DFT results

compound  space group  functional  result
CsH3  Cmcm, #63  DFT (r2SCAN)  calculated smallest direct gap 3.38 eV
K2PdBr6  Fm-3m  r2SCAN+rVV10  calculated smallest direct gap 0.52 eV
V2PuNa3Se6  C2/m, #12  hybrid DFT (HSE06)  calculated smallest direct gap 1.10 eV
HfCuLiSeS2  Cmcm, #63  hybrid DFT (HSE06)  calculated smallest direct gap 1.06 eV; calculated band gap with SOC 1.05 eV; calculated lowest direct bandgap including spin-orbit interaction 1.05 eV
C17H13AgClN3S  P-1, #2  hybrid DFT (HSE06)  calculated smallest direct gap 3.75 eV; calculated band gap with SOC 3.66 eV
PdC10N2H8I2Cl2  P-1, #2  r2SCAN+rVV10  calculated smallest direct gap 2.23 eV; calculated band gap with SOC 2.20 eV
Sr2NCl  R-3m, #166  hybrid DFT (HSE06)  calculated smallest direct gap 2.92 eV; calculated band gap with SOC 2.90 eV
BaTe2  C2/m, #12  r2SCAN+rVV10  calculated smallest direct gap 0.33 eV; calculated band gap with SOC 0.24 eV
K4Rb3O2I3  Immm, #71  hybrid DFT (HSE06)  calculated smallest direct gap 2.09 eV; calculated band gap with SOC 2.08 eV; calculated lowest direct bandgap including spin-orbit interaction 2.08 eV
Sr2LaIrO6  P21/c  hybrid DFT (HSE06)  calculated smallest direct gap 1.33 eV
Sr2AlSbS5  Cmc21  DFT (r2SCAN)  calculated smallest direct gap 2.11 eV; calculated band gap with SOC 1.91 eV
LaAu3Sc4O12  Im-3  GW (G₀W₀@r2SCAN)  calculated smallest direct gap 3.93 eV; spectral weight of the quasiparticle peak at the VBM 0.76; quasiparticle weight at the conduction band minimum 0.78; calculated band gap with SOC 3.77 eV; calculated lowest direct bandgap including spin-orbit interaction 3.94 eV